Compound, Symmetry, System, Functional, Remark, Substitution energy [eV]
monoclinic ordered SnS0.5Se1.5, "P2/m, monoclinic", "Cl_S defect, substituted fraction x = 1/4", optB88-vdW, doubtful: it includes the strain energy of another functional's geometry, -0.7
monoclinic In3AsSb2, "Cm, monoclinic", "Te_As defect, substituted fraction x = 1/5", AM05, doubtful: it includes the strain energy of another functional's geometry, -0.1
trigonal Ti3CN2, "P-3m1, trigonal", "S_N defect, substituted fraction x = 1/8", MACE-MPA-0 (machine-learned potential), -, 2.3
tetragonal LaCuGa3, "I4mm, tetragonal", "Ag_Cu defect, substituted fraction x = 1/5", PBEsol, -, 0.3
tetragonal ordered Hf0.5Zr0.5SiO4, "I-4, tetragonal", "Ga_Si defect (site 1 of 2), substituted fraction x = 1/4", PET-OMat-S+D3(BJ) (machine-learned potential), -, 4.7
hexagonal MoVS4, "P-6m2, hexagonal", "Fe_Mo defect, substituted fraction x = 1/4", PBE+D3(BJ), -, 2.7
triclinic Bi3SbTe6, "P1, triclinic", "As_Te defect (site 1 of 6), substituted fraction x = 1/18", PET-OMat-S+D3(BJ) (machine-learned potential), -, 0.7
trigonal Si2CGe, "P3m1, trigonal", "N_C defect (site 3 of 4), substituted fraction x = 1/12", PBE, -, -0.3
monoclinic Cd2SeSO8, "Pm, monoclinic", "Bi_Cd defect (site 2 of 2), substituted fraction x = 1/4", PBE+D3(BJ), doubtful: it includes the strain energy of another functional's geometry, 1.3
tetragonal KAlTe2, "I4/mcm, tetragonal", "Ge_Al defect, -2% biaxial strain in the (001) plane, 1/8 doping", PET-OMAD-S (machine-learned potential), -, 1.4
rhombohedral ordered AlP0.5As0.25Sb0.25, "R3m, rhombohedral", "Ge_Sb defect, substituted fraction x = 1/4", MACE-MPA-0 (machine-learned potential), -, 0.4
trigonal InAl2P2As, "P3m1, trigonal", "S_P defect (next to 4 Al), substituted fraction x = 1/8", r2SCAN, doubtful: it includes the strain energy of another functional's geometry, 0.5